α-cristobalite SiO2(101) surface with 2.4 OSi(CH3)3 and 2.4 OH groups per nm², P atom (in a molecule with no bond to the surface; bonded to 3 O and C) of intact adsorbed BuPO3H2, coverage 0.61 per nm²
functional: HSE06 ΔSCF on r²SCAN+rVV10 geometries
remark: not checked against measurements; one of several forms of this termination
core-level P 2p3/2 binding-energy shift (relative to P bonded to 3 O and C in gaseous BuPO3H2): -1.03 eV